- ScInN<sub>2</sub> (P4/mmm), uniaxial strain ∥ [001]: +1.5%, transverse dimensions constant: PET-OMat-S+D3(BJ) (machine-learned potential) (remark: without LO-TO splitting) top optical phonon 491 cm-1
- Ba<sub>2</sub>H<sub>3</sub>NO<sub>6</sub> (P-62m), (0001) plane strained biaxially by +3.6%: PBEsol (remark: without LO-TO splitting) top optical phonon 3642 cm-1
- sodium thioarsenate (I-43m): PBEsol (remark: without LO-TO splitting) top optical phonon 393 cm-1
- KNbWO<sub>6</sub> (Imma): PBEsol (remark: without LO-TO splitting) top optical phonon 943 cm-1
- rock-salt zirconium mononitride, +3% axial strain in the [111] direction: PBEsol (remark: without LO-TO splitting) top optical phonon 488 cm-1
- CsLiClBr (R3m): PET-OMat-S+D3(BJ) (machine-learned potential) (remark: without LO-TO splitting) top optical phonon 254 cm-1
- KNaSeO4 (P-3m1): MACE-MPA-0+D3(BJ) (machine-learned potential) (remark: without LO-TO splitting) top optical phonon 900 cm-1
- In2ZrN2S2 (P-6m2): MACE-MPA-0 (machine-learned potential) (remark: without LO-TO splitting) top optical phonon 569 cm-1